Simulation summary

strontium cadmium oxide Sr5CdO6 in Pmmm, neutral Sr vacancy (site 3 of 3), 24-atom simulation cell, with respect to the elemental phases; DFT (PBE) (remark: doubtful: it includes the strain energy of another functional's geometry); formation energy 7.66 eV
HfSiS in P4/nmm, neutral S vacancy, -1% biaxial (001) strain, 24-atom supercell, elemental reference states; DFT (PBEsol); formation energy 3.61 eV
RhAl2 in P4/mmm, neutral Al vacancy, 24-atom cell, Al-rich; SevenNet-0 (machine-learned potential); formation energy 1.44 eV
ordered Hf0.5Zr0.5Si0.5Ge0.5O4 in I-4m2, neutral O vacancy (next to 1 Si), 36-atom simulation cell, with respect to the elemental phases; DFT (PBEsol); formation energy 5.73 eV